Li$_3$NpGe$_2$Se$_6$ [C2/m]
functional: r²SCAN
nearest neighbours (Li–Se): 2.73 Å
nearest neighbours (Ge–Se): 2.76 Å
nearest neighbours (Np–Se): 2.80 Å

CsTl$_2$In$_3$Br$_6$ [C2/m]
functional: r²SCAN+rVV10
nearest neighbours (In–Br): 3.04 Å
nearest neighbours (Tl–Br): 3.27 Å
nearest neighbours (Cs–Br): 3.56 Å

BaSmAgS3 [Cmcm]
functional: r²SCAN+rVV10
nearest neighbours (Ag–S): 2.51 Å
nearest neighbours (Sm–S): 2.82 Å
nearest neighbours (Ba–S): 3.10 Å

Rh6Zn5Sb [Immm]
functional: r²SCAN
nearest neighbours (Rh–Zn): 2.56 Å
nearest neighbours (Rh–Sb): 2.61 Å

Ag$_8$MnSe$_6$ [Pmn2$_1$]
functional: r²SCAN
nearest neighbours (Mn–Se): 2.38 Å
nearest neighbours (Ag–Se): 2.53 Å

CdPtBr$_5$ [C2/c]
functional: r²SCAN+rVV10
nearest neighbours (Pt–Br): 2.45 Å
nearest neighbours (Cd–Br): 2.70 Å

Ho6Mn23 [Fm-3m]
functional: r²SCAN
nearest neighbours (Mn–Mn): 2.60 Å
nearest neighbours (Ho–Mn): 3.10 Å

TlMoH$_2$Br$_8$ [P-1]
functional: r²SCAN+U+rVV10
nearest neighbours (H–Br): 1.46 Å
nearest neighbours (Mo–Br): 2.49 Å
nearest neighbours (Tl–Br): 2.92 Å